Formula	Space group	System	Method	Result
GaInZnO4	R3m	W_In defect	r2SCAN	distance from the W atom to its nearest neighbour, O (charge +3) 1.90 Å; displacement of the W atom from the lattice site (charge +3) 0.11 Å; distance from the W atom to its nearest neighbour, O (charge +2) 1.96 Å; displacement of the W atom from the lattice site (charge +2) 0.05 Å; distance from the W atom to its nearest neighbour, O (charge +1) 2.03 Å; displacement of the W atom from the lattice site (charge +1) 0.03 Å
ZrHfO4	P-1	W_Zr defect, alloy with an ordered atomic arrangement	HSE06	distance from the W atom to its nearest neighbour, O (charge -1) 2.04 Å; displacement of the W atom from the lattice site (charge -1) 0.11 Å
ferroelectric orthorhombic ZrO2	-	W_Zr defect	DD-RSH-CAM	distance from the W atom to its nearest neighbour, O (charge +2) 1.79 Å; displacement of the W atom from the lattice site (charge +2) 0.04 Å; distance from the W atom to its nearest neighbour, O (charge +1) 1.92 Å; displacement of the W atom from the lattice site (charge +1) 0.04 Å; distance from the W atom to its nearest neighbour, O (charge 0) 2.02 Å; displacement of the W atom from the lattice site (charge 0) 0.06 Å
HfO2	Pca21	interstitial W	DD-RSH-CAM	distance from the W atom to its nearest neighbour, O (charge +6) 1.81 Å; distance from the W atom to its nearest neighbour, O (charge +5) 1.84 Å; distance from the W atom to its nearest neighbour, O (charge +4) 1.93 Å; distance from the W atom to its nearest neighbour, O (charge +3) 2.01 Å; distance from the W atom to its nearest neighbour, O (charge +2) 2.03 Å; distance from the W atom to its nearest neighbour, O (charge +1) 2.08 Å